With DFT-r2SCAN, we obtain for monoclinic CdSr₂TeO₆ in #12 a net spin moment of 0.00 Bohr magnetons per atom.

Calculations on triclinic Ti₅CoSe₁₀ in #2 with DFT-r2SCAN yield a net spin moment of 0.00 Bohr magnetons per atom.

Calculations on cubic HfOS (hafnium oxysulfide) in #198 with DFT-r2SCAN yield a net spin moment of 0.00 Bohr magnetons per atom.

With r²SCAN+rVV10, we obtain for monoclinic Li₂B₂O₈H₄ in #14 a net spin moment of 0.00 Bohr magnetons per atom.